Relaxed structures from a DFT study of Br on O's site in Ta2O5 (C2/c)

They can include metastable forms and reference structures, such as a clean host or a free molecule. Learned potentials proposed many of the starting structures, and made any amorphous part.

A periodic cell (BrO119Ta48, charge +5), relaxed in r2SCAN:
168
Lattice="-12.8228 0 -0.0563 -3.7247 7.3006 -10.7666 -3.7247 -7.3006 -10.7666" pbc="T T T"
O -17.844 -0.336 -20.866
O -10.549 -0.365 -19.517
O -13.04 0.286 -19.063
O -15.974 -0.226 -18.717
O -12.068 -2.073 -18.204
O -18.452 0.34 -18.167
Ta -10.189 -1.258 -17.574
O -8.431 -0.491 -17.561
Ta -12.975 1.219 -17.479
Ta -16.432 1.256 -17.494
O -14.741 2.017 -17.494
Ta -6.693 -1.276 -17.368
O -17.652 -2.077 -16.868
O -11.216 0.344 -16.882
O -17.603 2.741 -16.919
O -13.766 -0.26 -16.401
O -7.393 -2.728 -16.299
O -7.311 2.146 -16.332
O -10.204 2.716 -16.063
O -10.215 -2.169 -15.989
O -16.527 0.301 -15.948
O -12.747 -2.752 -15.494
O -6.294 -0.348 -15.479
O -12.697 2.084 -15.52
Ta -17.289 -1.205 -14.952
Ta -10.845 1.23 -14.951
Ta -17.278 3.583 -15.004
Ta -10.972 -3.66 -14.887
O -9.095 0.479 -14.854
O -15.516 2.9 -14.902
O -9.185 -4.406 -14.805
O -15.531 -1.957 -14.845
Ta -13.783 -1.182 -14.818
Ta -13.723 3.601 -14.789
Ta -7.444 -3.715 -14.726
Ta -7.325 1.199 -14.742
O -11.908 -0.326 -14.21
O -5.487 2.075 -14.164
O -11.926 4.521 -14.18
O -5.529 -2.762 -14.147
O -14.417 0.292 -13.678
O -14.437 5.114 -13.67
O -14.472 -4.602 -13.576
O -8.011 -2.179 -13.605
O -8.011 2.691 -13.632
O -17.409 -5.062 -13.465
O -10.873 2.159 -13.354
O -17.247 4.517 -13.373
O -10.934 -2.681 -13.323
O -17.319 -0.311 -13.343
O -7.033 -4.523 -12.76
O -13.429 -2.042 -12.844
O -6.987 0.341 -12.797
O -13.406 2.783 -12.827
O -7.013 5.187 -12.783
Ta -5.207 -3.478 -12.362
Ta -11.525 -1.07 -12.331
Ta -5.239 5.879 -12.268
Ta -11.644 -6.104 -12.227
O -9.854 -5.36 -12.176
O -9.774 -0.408 -12.179
Ta -5.153 1.238 -12.206
O -16.207 1.945 -12.181
Ta -11.56 3.632 -12.243
Ta -8.126 -6.059 -12.135
Ta -14.362 -3.504 -12.103
O -16.234 -2.989 -12.126
Ta -8.02 -1.171 -12.055
Ta -14.437 1.24 -12.086
O -9.799 4.38 -12.136
Ta -14.36 5.991 -12.08
Ta -8.063 3.591 -12.025
O -12.675 -4.515 -11.452
O -12.589 0.372 -11.519
O -6.186 2.764 -11.459
O -12.587 5.222 -11.471
O -6.186 -2.095 -11.443
Br -3.914 -6.076 -11.151
O -15.093 -0.291 -10.989
O -15.103 4.563 -10.965
O -15.149 -5.236 -10.899
O -8.714 -2.649 -10.934
O -8.718 2.133 -10.928
O -8.522 7.067 -10.912
O -11.548 -2.047 -10.699
O -11.581 2.704 -10.66
O -11.612 -7.025 -10.633
O -5.059 -4.645 -10.621
O -5.161 0.285 -10.62
O -5.178 5.099 -10.613
O -7.775 -5.139 -10.105
O -14.112 -2.815 -10.134
O -7.678 -0.34 -10.095
O -14.095 2.082 -10.133
O -7.681 4.498 -10.098
Ta -12.166 -3.466 -9.638
Ta -6.267 -6.008 -9.489
O -10.47 -4.323 -9.478
Ta -5.829 -1.174 -9.488
Ta -12.264 1.202 -9.541
Ta -5.843 3.579 -9.498
O -10.464 5.362 -9.471
Ta -12.237 6.05 -9.513
O -4.073 -1.943 -9.427
Ta -15.139 -1.206 -9.391
O -10.489 0.483 -9.444
O -4.059 2.908 -9.408
Ta -15.113 3.612 -9.378
Ta -8.69 6.011 -9.36
Ta -8.778 -3.457 -9.283
Ta -8.722 1.178 -9.33
Ta -14.655 -6.06 -9.083
O -6.859 -2.758 -8.781
O -13.287 -0.346 -8.811
O -6.87 2.071 -8.761
O -13.26 4.535 -8.803
O -13.091 -5.17 -8.742
O -2.997 -4.709 -8.265
O -9.426 -2.045 -8.225
O -2.977 0.276 -8.234
O -9.376 2.709 -8.243
O -2.935 5.157 -8.227
O -5.8 -5.14 -7.972
O -12.229 -2.656 -7.989
O -12.259 2.169 -7.976
O -5.846 -0.264 -7.9
O -5.84 4.567 -7.93
O -8.31 -4.487 -7.455
O -14.762 -2.134 -7.471
O -8.369 0.369 -7.385
O -14.773 2.789 -7.442
Ta -12.954 -1.193 -6.866
Ta -12.91 3.66 -6.856
Ta -6.514 -3.561 -6.836
O -4.706 -2.929 -6.779
Ta -6.532 1.249 -6.797
O -11.148 4.393 -6.771
Ta -2.969 -3.662 -6.678
O -11.185 -0.448 -6.721
Ta -2.99 1.26 -6.666
O -4.757 1.963 -6.729
Ta -9.379 3.669 -6.674
Ta -9.423 -1.109 -6.575
O -7.519 -2.069 -6.083
O -13.977 0.345 -6.127
O -7.551 2.796 -6.071
O -10.022 -2.695 -5.571
O -3.644 -0.28 -5.564
O -10.067 2.19 -5.532
O -12.943 -2.166 -5.296
O -12.94 2.685 -5.301
O -6.537 0.286 -5.224
O -2.608 -2.814 -4.751
O -9.047 -0.328 -4.701
O -2.664 2.085 -4.71
Ta -13.635 1.178 -4.219
O -5.404 -1.95 -4.061
Ta -7.164 -1.233 -4.129
Ta -3.615 -1.266 -4.028
O -11.859 0.502 -4.034
Ta -10.09 1.223 -3.965
O -1.805 -0.379 -3.372
O -8.25 2.101 -3.373
O -4.311 0.248 -2.881
O -7.203 -0.278 -2.542
O -9.726 0.338 -2.018
O -12.485 -0.578 -1.357
O -2.227 0.36 -0.615

A periodic cell (BrO119Ta48, charge +4, atomic moments summing to 0.9 μB), relaxed in r2SCAN with forces of up to 0.12 eV/Å left:
168
Lattice="-12.8228 0 -0.0563 -3.7247 7.3006 -10.7666 -3.7247 -7.3006 -10.7666" pbc="T T T"
O -17.834 -0.34 -20.871
O -10.545 -0.356 -19.58
O -13.048 0.283 -19.057
O -15.949 -0.232 -18.708
O -12.061 -2.071 -18.202
O -18.419 0.351 -18.171
Ta -10.196 -1.232 -17.609
O -8.423 -0.481 -17.581
Ta -16.496 1.238 -17.489
Ta -13.014 1.227 -17.483
O -14.781 1.994 -17.49
Ta -6.672 -1.234 -17.387
O -17.642 -2.076 -16.868
O -11.22 0.356 -16.895
O -17.624 2.754 -16.905
O -13.753 -0.26 -16.385
O -7.361 -2.701 -16.301
O -7.322 2.152 -16.312
O -10.212 2.718 -16.058
O -10.217 -2.158 -16.029
O -16.549 0.279 -15.95
O -12.74 -2.751 -15.498
O -6.29 -0.349 -15.47
O -12.708 2.086 -15.522
Ta -10.845 1.208 -14.972
Ta -17.298 3.61 -14.984
Ta -10.944 -3.651 -14.901
Ta -17.301 -1.248 -14.921
O -9.097 0.467 -14.867
O -15.532 2.922 -14.88
O -9.162 -4.379 -14.82
O -15.524 -1.957 -14.83
Ta -13.771 -1.19 -14.803
Ta -13.732 3.595 -14.799
Ta -7.406 -3.687 -14.728
Ta -7.324 1.188 -14.738
O -11.902 -0.32 -14.216
O -5.497 2.088 -14.156
O -11.935 4.519 -14.187
O -5.521 -2.784 -14.119
O -14.418 0.301 -13.679
O -14.434 5.129 -13.68
O -14.462 -4.59 -13.579
O -8.012 -2.162 -13.616
O -8.033 2.67 -13.626
O -17.402 -5.099 -13.439
O -10.87 2.143 -13.366
O -17.305 4.574 -13.379
O -10.91 -2.664 -13.344
O -17.314 -0.294 -13.346
O -7.049 -4.535 -12.779
O -13.395 -2.02 -12.837
O -6.983 0.344 -12.792
O -13.41 2.79 -12.834
O -7.075 5.169 -12.819
Ta -5.188 -3.569 -12.268
Ta -11.521 -1.078 -12.318
Ta -11.55 3.602 -12.268
Ta -5.387 5.916 -12.278
Ta -11.613 -6.056 -12.22
Ta -8.094 -6.106 -12.171
O -9.843 -5.355 -12.163
O -9.762 -0.412 -12.182
Ta -5.149 1.241 -12.208
O -16.208 1.961 -12.184
Ta -14.377 -3.499 -12.103
O -16.229 -2.96 -12.146
Ta -8.008 -1.179 -12.055
Ta -14.439 1.243 -12.089
O -9.807 4.377 -12.149
Ta -14.275 5.971 -12.085
Ta -8.088 3.558 -12.015
O -12.571 -4.446 -11.492
O -12.59 0.376 -11.517
O -6.193 2.774 -11.468
O -12.564 5.216 -11.491
O -6.183 -2.102 -11.45
Br -16.589 -6.349 -11.227
O -15.109 -0.267 -10.991
O -15.092 4.574 -10.974
O -8.709 -2.656 -10.936
O -8.737 2.114 -10.925
O -8.695 7.046 -10.945
O -14.918 -4.956 -10.774
O -11.493 -2.034 -10.685
O -11.576 2.704 -10.668
O -11.623 -7.021 -10.641
O -5.094 -4.669 -10.636
O -5.162 0.287 -10.623
O -5.214 5.145 -10.627
O -7.78 -5.16 -10.099
O -14.043 -2.711 -10.144
O -7.676 -0.34 -10.09
O -14.092 2.095 -10.136
O -7.693 4.5 -10.117
Ta -6.214 -5.972 -9.552
Ta -12.154 -3.464 -9.641
O -10.463 -4.33 -9.461
Ta -5.826 -1.185 -9.5
Ta -12.268 1.212 -9.543
Ta -5.851 3.593 -9.513
Ta -12.217 6.07 -9.498
O -4.065 -1.94 -9.429
Ta -15.133 -1.189 -9.393
O -10.492 0.484 -9.437
O -4.061 2.937 -9.43
Ta -15.108 3.632 -9.384
O -10.466 5.346 -9.448
Ta -8.694 6.038 -9.389
Ta -8.767 -3.478 -9.291
Ta -8.725 1.165 -9.316
Ta -14.681 -6.026 -9.163
O -13.105 -5.154 -8.754
O -6.861 -2.757 -8.782
O -13.287 -0.324 -8.803
O -6.868 2.081 -8.77
O -13.255 4.545 -8.807
O -3.043 -4.752 -8.218
O -9.421 -2.05 -8.235
O -2.97 0.302 -8.245
O -9.371 2.706 -8.24
O -2.93 5.172 -8.235
O -5.865 -5.143 -7.978
O -12.221 -2.648 -7.988
O -12.254 2.182 -7.979
O -5.836 4.582 -7.952
O -5.846 -0.26 -7.916
O -14.766 -2.133 -7.48
O -14.768 2.805 -7.452
O -8.337 -4.475 -7.44
O -8.368 0.368 -7.387
Ta -12.955 -1.195 -6.871
Ta -12.904 3.674 -6.857
Ta -6.528 -3.566 -6.834
O -4.718 -2.94 -6.784
Ta -6.523 1.251 -6.807
O -11.14 4.396 -6.764
Ta -2.974 -3.669 -6.681
O -11.187 -0.446 -6.724
Ta -2.98 1.279 -6.674
O -4.753 1.974 -6.742
Ta -9.363 3.685 -6.68
Ta -9.426 -1.12 -6.591
O -7.536 -2.065 -6.092
O -13.98 0.35 -6.133
O -7.544 2.796 -6.081
O -10.036 -2.696 -5.577
O -3.664 -0.282 -5.616
O -10.059 2.197 -5.531
O -12.951 -2.156 -5.296
O -12.942 2.69 -5.302
O -6.537 0.288 -5.237
O -2.624 -2.807 -4.755
O -9.054 -0.327 -4.709
O -2.657 2.087 -4.723
Ta -13.635 1.181 -4.221
O -5.428 -1.963 -4.096
Ta -3.651 -1.259 -4.081
Ta -7.185 -1.223 -4.131
O -11.856 0.511 -4.035
Ta -10.08 1.232 -3.967
O -1.839 -0.37 -3.405
O -8.236 2.108 -3.386
O -4.365 0.244 -2.949
O -7.219 -0.266 -2.557
O -9.74 0.354 -2.012
O -12.5 -0.631 -1.363
O -2.548 0.31 -0.74

A periodic cell (BrO119Ta48, charge +7), relaxed in r2SCAN with forces of up to 0.23 eV/Å left:
168
Lattice="-12.8228 0 -0.0563 -3.7247 7.3006 -10.7666 -3.7247 -7.3006 -10.7666" pbc="T T T"
O -17.982 -0.392 -20.893
O -7.829 0.657 -20.08
O -10.497 -0.28 -19.553
O -13.047 0.264 -19.089
O -15.978 -0.323 -18.777
O -12.016 -2.087 -18.259
O -18.48 0.33 -18.249
Ta -16.585 1.182 -17.656
Ta -10.178 -1.249 -17.638
O -14.813 1.896 -17.578
O -8.391 -0.518 -17.547
Ta -13.048 1.174 -17.471
Ta -6.622 -1.088 -17.217
O -17.633 -2.092 -16.94
O -11.187 0.302 -16.886
O -17.631 2.742 -16.918
O -7.3 -2.744 -16.383
O -13.688 -0.324 -16.411
O -7.309 2.138 -16.318
O -10.179 -2.206 -16.069
O -16.626 0.229 -16.084
O -10.19 2.652 -16.127
O -12.698 2.066 -15.57
O -12.682 -2.818 -15.549
O -6.322 -0.352 -15.477
Ta -17.232 3.499 -15.075
Ta -10.822 1.153 -15.001
Ta -10.851 -3.693 -14.939
O -15.463 -1.994 -14.885
Ta -17.207 -1.286 -14.93
O -15.485 2.834 -14.917
O -9.078 -4.407 -14.831
Ta -7.32 -3.667 -14.773
Ta -13.673 -1.281 -14.817
O -9.07 0.463 -14.832
Ta -13.704 3.557 -14.808
Ta -7.338 1.278 -14.675
O -5.465 -2.803 -14.174
O -11.872 -0.361 -14.221
O -5.469 2.055 -14.161
O -11.942 4.517 -14.166
O -14.409 0.242 -13.762
O -14.403 -4.561 -13.685
O -7.967 -2.175 -13.654
O -14.464 5.092 -13.702
O -8.003 2.744 -13.621
O -17.309 -5.169 -13.367
O -10.866 -2.723 -13.374
O -17.266 -0.295 -13.385
O -10.863 2.141 -13.401
O -17.214 4.45 -13.397
O -13.373 -2.078 -12.856
O -13.399 2.742 -12.855
O -6.991 -4.553 -12.808
O -6.963 0.348 -12.791
O -6.95 5.184 -12.791
Ta -5.14 5.959 -12.581
Ta -11.505 -1.202 -12.283
Ta -11.538 3.548 -12.288
Ta -11.601 -6.006 -12.23
O -9.824 -5.32 -12.161
Ta -5.136 -3.639 -12.22
O -16.2 -2.915 -12.198
O -9.743 -0.501 -12.157
Ta -14.398 1.137 -12.176
Ta -5.1 1.208 -12.209
O -16.154 1.909 -12.189
Ta -14.239 6.113 -12.237
Ta -8.093 -6.035 -12.144
Ta -14.413 -3.578 -12.112
Ta -7.967 -1.216 -12.078
O -9.786 4.346 -12.112
Ta -8.044 3.606 -11.965
O -12.586 -4.493 -11.505
O -6.146 -2.102 -11.476
O -12.552 0.327 -11.521
O -6.101 2.806 -11.458
O -12.685 5.15 -11.51
O -15.082 -5.119 -11.012
O -15.072 -0.316 -11.018
O -8.597 7.039 -10.976
O -8.641 -2.72 -10.94
O -8.631 2.106 -10.926
O -15.255 4.605 -10.812
O -11.741 -7.055 -10.687
O -11.524 -2.149 -10.678
O -11.568 2.655 -10.679
O -5.144 -4.56 -10.59
O -5.135 0.258 -10.624
O -4.985 5.205 -10.535
O -7.629 -5.249 -10.166
O -14.067 1.999 -10.198
O -14.055 -2.777 -10.143
O -7.641 -0.397 -10.093
O -7.562 4.529 -10.131
Br -16.203 5.87 -10.023
Ta -5.896 -6.229 -9.903
Ta -12.18 -3.602 -9.576
Ta -12.176 1.121 -9.569
Ta -12.244 6.015 -9.575
O -10.429 -4.383 -9.463
Ta -5.782 -1.261 -9.533
Ta -5.867 3.472 -9.493
O -10.458 5.371 -9.521
Ta -15.037 -5.871 -9.351
Ta -8.663 -3.664 -9.374
O -4.017 -1.945 -9.422
Ta -15.07 -1.229 -9.419
O -10.431 0.4 -9.441
O -4.024 2.868 -9.428
Ta -8.68 6.08 -9.392
Ta -8.671 1.097 -9.338
Ta -15.015 3.24 -9.2
O -13.238 -5.212 -8.827
O -6.742 -2.905 -8.768
O -13.241 -0.364 -8.822
O -6.812 2.002 -8.76
O -13.349 4.478 -8.824
O -3.108 5.128 -8.392
O -9.304 2.686 -8.313
O -2.973 -4.493 -8.24
O -9.274 -2.214 -8.199
O -2.899 0.309 -8.244
O -12.224 -2.711 -7.969
O -12.294 2.175 -8.037
O -5.804 4.563 -8.002
O -5.847 -0.35 -7.918
O -8.138 -4.63 -7.481
O -14.758 -2.081 -7.427
O -8.351 0.325 -7.41
O -14.797 2.772 -7.38
Ta -12.954 -1.237 -6.857
Ta -12.807 3.711 -6.895
Ta -6.646 -3.454 -6.776
O -4.774 -3.011 -6.792
O -11.18 -0.47 -6.797
Ta -6.482 1.151 -6.79
O -11.069 4.393 -6.834
Ta -9.448 -1.171 -6.66
O -4.725 1.889 -6.726
Ta -9.273 3.643 -6.744
Ta -2.993 -3.595 -6.6
Ta -2.991 1.096 -6.571
O -13.932 0.333 -6.108
O -7.5 2.739 -6.127
O -7.536 -2.024 -6.024
O -10.045 2.164 -5.662
O -10.014 -2.715 -5.575
O -3.671 -0.392 -5.561
O -12.916 -2.194 -5.275
O -12.855 2.738 -5.306
O -6.489 0.264 -5.181
O -2.618 -2.817 -4.699
O -9.029 -0.342 -4.733
O -2.591 2.044 -4.711
Ta -13.527 1.284 -4.239
O -5.475 -2.012 -4.062
Ta -7.24 -1.18 -4.066
O -11.791 0.494 -4.073
Ta -10.043 1.283 -4.062
Ta -3.738 -1.347 -3.968
O -1.704 -0.401 -3.424
O -8.178 2.063 -3.418
O -4.269 0.217 -2.895
O -7.177 -0.284 -2.479
O -9.691 0.37 -2.117
O -12.454 -0.668 -1.282
O -2.347 0.285 -0.794

A periodic cell (BrO49Ta20, charge +7), relaxed in HSE06 with forces of up to 0.20 eV/Å left:
70
Lattice="6.4114 -7.3006 0.0282 -7.7548 -2.4335 5.341 -5.068 -7.3006 -5.3974" pbc="T T T"
Ta -0.806 -13.53 -4.467
Br -4.797 -8.775 -4.532
O 0.908 -13.883 -3.812
Ta -3.637 -5.851 -3.791
Ta -3.613 -11.364 -3.723
O -1.769 -14.782 -3.32
O -1.882 -10.169 -3.264
O -4.518 -9.458 -2.961
O 2.092 -11.714 -2.766
O -7.245 -9.95 -2.57
O -0.872 -7.551 -2.495
O 3.151 -9.309 -2.02
O -3.354 -6.904 -2.004
O -3.198 -11.842 -1.936
Ta -7.851 -8.492 -1.441
Ta -1.486 -5.969 -1.426
Ta 2.001 -6.039 -1.41
O 0.287 -5.314 -1.414
O -6.136 -12.645 -1.279
Ta -1.554 -10.63 -1.31
O 0.275 -10.211 -1.331
O -6.108 -7.699 -1.319
Ta -4.425 -13.469 -1.162
Ta 2.066 -10.827 -1.117
Ta -4.388 -8.291 -1.009
O -2.521 -14.266 -0.663
O -9.045 -11.805 -0.68
O 4.054 -6.971 -0.731
O -2.472 -9.207 -0.585
O -2.44 -4.391 -0.634
O -5.056 -14.951 -0.185
O -4.96 -9.981 -0.243
O 1.501 -7.512 -0.218
O -4.937 -5.033 -0.083
O -1.456 -11.884 0.058
O -8.005 -9.461 0.111
O 1.254 -2.657 0.116
O -1.489 -6.863 0.206
O -7.972 -14.222 0.278
O -1.261 -2.041 0.336
O -4.005 -12.497 0.642
O 2.433 -5.253 0.62
O -10.508 -10.077 0.694
O -4.017 -7.56 0.706
O -3.866 -2.636 0.676
Ta -8.499 -6.076 1.076
O -6.866 -11.622 1.267
Ta -5.122 -10.991 1.306
Ta -8.65 -10.908 1.282
Ta -2.018 -8.318 1.323
O -6.765 -6.798 1.285
Ta -2.216 -3.758 1.342
O -0.307 -9.09 1.392
Ta 1.457 -8.335 1.413
O -0.374 -4.373 1.429
Ta -5.081 -5.983 1.507
O -3.035 -10.021 1.946
O -9.591 -7.59 1.989
O -3.18 -5.184 2.114
O -5.62 -9.448 2.404
O 0.796 -6.838 2.495
O -5.72 -4.513 2.564
O -8.485 -5.195 2.758
O -2.151 -7.517 2.958
O -4.652 -1.952 3.296
O -4.678 -6.92 3.366
Ta -2.805 -10.972 3.533
Ta -2.835 -6.043 4.047
Ta -5.5 -3.447 4.033
O -7.429 -3.087 4.185

A periodic cell (BrO49Ta20, charge +6, net moment 1 μB), relaxed in HSE06 with forces of up to 0.16 eV/Å left:
70
Lattice="6.4114 -7.3006 0.0282 -7.7548 -2.4335 5.341 -5.068 -7.3006 -5.3974" pbc="T T T"
Ta -0.823 -13.518 -4.482
Br -5.032 -8.906 -4.345
O 0.893 -13.866 -3.843
Ta -3.623 -5.917 -3.829
Ta -3.575 -11.313 -3.695
O -1.777 -14.784 -3.34
O -1.774 -10.221 -3.273
O 2.075 -11.767 -2.771
O -7.208 -9.901 -2.652
O -4.134 -9.42 -2.747
O -0.873 -7.56 -2.507
O 3.139 -9.323 -2.04
O -3.341 -6.872 -1.971
O -3.167 -11.866 -1.927
Ta -7.854 -8.497 -1.461
O -6.093 -7.729 -1.363
Ta -1.495 -6.004 -1.425
Ta 1.994 -6.031 -1.401
O 0.275 -5.308 -1.412
O -6.145 -12.633 -1.286
Ta -1.531 -10.634 -1.296
O 0.292 -10.202 -1.324
Ta -4.433 -13.449 -1.173
Ta 2.082 -10.835 -1.176
Ta -4.367 -8.309 -1.017
O 4.019 -6.946 -0.752
O -2.514 -14.284 -0.681
O -2.461 -4.421 -0.655
O -9.079 -11.822 -0.641
O -2.443 -9.211 -0.565
O -5.056 -14.927 -0.181
O -4.962 -9.962 -0.193
O 1.487 -7.501 -0.196
O -4.948 -5.024 -0.072
O -1.433 -11.907 0.045
O -7.957 -9.487 0.08
O -1.39 -2.09 0.083
O -1.475 -6.857 0.218
O 1.165 -2.602 0.19
O -7.961 -14.217 0.268
O -3.993 -12.491 0.632
O 2.427 -5.23 0.635
O -10.478 -10.038 0.696
O -3.987 -7.546 0.728
O -3.906 -2.66 0.68
Ta -8.499 -6.103 1.064
O -6.852 -11.626 1.275
Ta -5.098 -10.989 1.338
Ta -8.63 -10.924 1.263
Ta -2.047 -8.314 1.345
O -6.761 -6.807 1.274
Ta -2.237 -3.751 1.289
O -0.324 -9.091 1.378
Ta 1.442 -8.369 1.409
Ta -5.078 -5.97 1.501
O -0.357 -4.294 1.47
O -3.087 -9.99 1.93
O -9.597 -7.589 1.972
O -3.179 -5.162 2.111
O -5.661 -9.448 2.423
O 0.783 -6.874 2.518
O -5.715 -4.554 2.632
O -8.482 -5.171 2.71
O -2.152 -7.499 2.97
O -4.65 -1.993 3.309
O -4.673 -6.923 3.379
Ta -2.762 -10.958 3.534
O -1.042 -10.277 4.086
Ta -2.856 -6.022 4.052
Ta -5.585 -3.43 4.09

A periodic cell (BrO49Ta20, charge +5), relaxed in HSE06 with forces of up to 0.23 eV/Å left:
70
Lattice="6.4114 -7.3006 0.0282 -7.7548 -2.4335 5.341 -5.068 -7.3006 -5.3974" pbc="T T T"
Ta -1.218 -13.344 -4.041
Ta -3.769 -10.791 -3.894
Ta -3.182 -6.09 -3.624
O -1.818 -14.963 -3.288
O -1.81 -10.058 -3.34
O 2.062 -12.039 -2.814
O -4.343 -9.333 -2.848
O -0.771 -12.434 -2.543
O -7.219 -10.03 -2.54
O -0.808 -7.531 -2.51
O -3.313 -11.802 -2.051
O 3.133 -9.473 -2.004
O -3.264 -6.966 -1.935
Ta -1.4 -10.819 -1.495
O 0.365 -10.225 -1.352
Ta -7.876 -8.582 -1.431
O -6.113 -7.809 -1.369
Ta -4.233 -13.289 -1.323
O -6.088 -12.756 -1.327
Ta 2.144 -6.106 -1.303
O 0.424 -5.356 -1.286
Ta 2.09 -11.044 -1.234
Ta -1.308 -6.071 -1.24
Ta -4.387 -8.526 -1.147
O -8.875 -11.849 -0.665
O -2.458 -9.39 -0.673
O -2.439 -4.554 -0.668
O -2.557 -14.301 -0.635
O 4.125 -6.925 -0.568
Br -6.633 -15.728 -0.337
O -4.978 -10.063 -0.164
O 1.595 -7.531 -0.054
O -4.966 -5.179 -0.148
O 1.433 -2.708 -0.13
O -5.077 -14.967 -0.047
O -7.713 -14.398 0.147
O -1.427 -11.854 0.093
O -7.882 -9.482 0.155
O -1.363 -7.066 0.243
O -1.453 -2.12 0.171
O -3.98 -2.805 0.647
O -3.972 -12.575 0.667
O -10.394 -10.065 0.659
O -3.961 -7.666 0.669
O 2.385 -5.141 0.743
Ta -8.434 -5.99 1.085
Ta -2.13 -3.576 1.215
O -6.767 -11.697 1.346
Ta -8.508 -10.949 1.282
Ta -2.144 -8.593 1.267
O -6.749 -6.85 1.259
Ta -5.002 -11.044 1.411
O -0.361 -9.274 1.358
Ta -5.02 -6.141 1.422
O -0.384 -4.34 1.365
Ta 1.385 -8.595 1.453
O -3.154 -10.121 2.029
O -9.399 -7.627 2.045
O -3.139 -5.185 2.002
O -5.633 -9.524 2.525
O -5.636 -4.648 2.532
O 0.769 -7.086 2.62
O -2.186 -7.518 2.755
O -8.478 -5.21 2.781
O -4.603 -6.972 3.371
O -4.645 -2.123 3.352
Ta -2.813 -5.899 3.747
Ta -2.833 -11.127 3.839
O -1.02 -10.341 4.038
Ta -5.622 -3.697 4.092

A periodic cell (BrO49Ta20, charge +4, net moment 1 μB), relaxed in HSE06 with forces of up to 0.17 eV/Å left:
70
Lattice="6.4114 -7.3006 0.0282 -7.7548 -2.4335 5.341 -5.068 -7.3006 -5.3974" pbc="T T T"
Ta -1.166 -13.276 -4.114
Ta -3.769 -10.802 -3.892
Ta -3.189 -6.028 -3.728
O -1.8 -14.949 -3.36
O -1.798 -10.031 -3.355
O -4.339 -9.321 -2.868
O 2.017 -12.088 -2.781
O -7.22 -9.995 -2.554
O -0.814 -12.437 -2.547
O -0.774 -7.52 -2.507
O -3.297 -11.76 -2.04
O 3.07 -9.502 -2.019
O -3.236 -6.951 -1.962
Ta -1.427 -10.835 -1.502
O 0.35 -10.239 -1.37
Ta -7.863 -8.509 -1.449
O -6.087 -7.768 -1.396
Ta -4.225 -13.299 -1.313
O -6.065 -12.741 -1.33
Ta 2.099 -6.147 -1.325
O 0.372 -5.351 -1.261
Ta 2.041 -11.099 -1.21
Ta -4.35 -8.454 -1.203
Ta -1.348 -6.073 -1.247
O -2.424 -14.205 -0.671
O -8.844 -11.856 -0.682
O -2.458 -9.376 -0.675
O 3.856 -7.021 -0.658
O -2.468 -4.559 -0.659
Br -6.448 -16.13 -0.392
O -4.986 -10.015 -0.22
O 1.424 -7.569 -0.085
O -4.981 -5.201 -0.11
O 1.444 -2.709 -0.126
O -4.793 -14.737 0.024
O -7.807 -14.433 0.128
O -1.376 -11.807 0.119
O -7.88 -9.455 0.12
O -1.504 -2.163 0.167
O -1.4 -7.063 0.252
O -3.904 -12.474 0.661
O -10.357 -10.071 0.671
O -3.963 -7.671 0.67
O 2.35 -5.168 0.747
O -3.999 -2.817 0.662
Ta -8.398 -5.944 1.114
O -6.754 -11.694 1.299
Ta -4.998 -10.987 1.33
Ta -8.484 -10.926 1.29
Ta -2.13 -8.617 1.257
O -6.728 -6.817 1.32
Ta -2.177 -3.651 1.284
O -0.363 -9.279 1.412
Ta 1.402 -8.576 1.441
O -0.394 -4.327 1.383
Ta -4.967 -6.166 1.48
O -3.186 -10.105 2.025
O -9.398 -7.58 2.038
O -3.146 -5.222 2.073
O -5.694 -9.518 2.473
O -5.64 -4.622 2.54
O 0.787 -7.076 2.623
O -2.179 -7.565 2.782
O -8.482 -5.122 2.789
O -4.642 -7.004 3.38
O -4.642 -2.106 3.387
Ta -3.024 -11.162 3.879
Ta -2.747 -6.08 3.899
Ta -5.466 -3.751 4.114
O -7.424 -3.058 4.11

A periodic cell (BrO49Ta20, charge +7), relaxed in DD-RSH-CAM with forces of up to 0.16 eV/Å left:
70
Lattice="6.4114 -7.3006 0.0282 -7.7548 -2.4335 5.341 -5.068 -7.3006 -5.3974" pbc="T T T"
Ta -0.799 -13.538 -4.475
Br -4.796 -8.8 -4.509
O 0.914 -13.901 -3.841
Ta -3.644 -5.859 -3.788
Ta -3.603 -11.372 -3.728
O -1.764 -14.782 -3.322
O -1.899 -10.162 -3.257
O -4.535 -9.459 -2.971
O 2.1 -11.737 -2.748
O -7.261 -9.946 -2.585
O -0.886 -7.549 -2.508
O 3.158 -9.311 -2.036
O -3.36 -6.914 -2.013
O -3.207 -11.836 -1.945
Ta -7.849 -8.499 -1.444
Ta -1.493 -5.972 -1.438
Ta 2.002 -6.044 -1.41
O 0.283 -5.346 -1.419
O -6.142 -12.68 -1.274
Ta -1.566 -10.628 -1.309
O 0.266 -10.252 -1.341
O -6.107 -7.734 -1.319
Ta -4.423 -13.475 -1.157
Ta 2.07 -10.823 -1.117
Ta -4.382 -8.288 -0.985
O -2.522 -14.277 -0.657
O -9.058 -11.812 -0.672
O 4.057 -6.986 -0.727
O -2.472 -9.203 -0.578
O -2.438 -4.391 -0.63
O -5.043 -14.943 -0.169
O -4.94 -9.97 -0.214
O 1.526 -7.504 -0.205
O -4.919 -5.012 -0.061
O -1.487 -11.883 0.044
O -7.999 -9.471 0.097
O 1.247 -2.643 0.138
O -1.511 -6.859 0.193
O -7.982 -14.243 0.254
O -1.237 -2.038 0.363
O -4.01 -12.496 0.632
O 2.435 -5.258 0.625
O -10.49 -10.07 0.683
O -4.024 -7.545 0.704
O -3.853 -2.629 0.663
Ta -8.511 -6.07 1.073
O -6.87 -11.605 1.258
Ta -5.129 -10.998 1.32
Ta -8.659 -10.898 1.271
Ta -2.011 -8.305 1.319
O -6.768 -6.756 1.28
Ta -2.215 -3.76 1.339
O -0.296 -9.049 1.384
Ta 1.472 -8.328 1.419
O -0.367 -4.356 1.423
Ta -5.083 -5.96 1.516
O -3.01 -10.006 1.962
O -9.598 -7.591 1.995
O -3.179 -5.173 2.124
O -5.609 -9.46 2.419
O 0.813 -6.839 2.506
O -5.71 -4.512 2.581
O -8.503 -5.186 2.74
O -2.17 -7.503 2.941
O -4.654 -1.959 3.292
O -4.688 -6.926 3.363
Ta -2.79 -10.96 3.528
Ta -2.845 -6.043 4.041
Ta -5.506 -3.437 4.044
O -7.425 -3.094 4.17
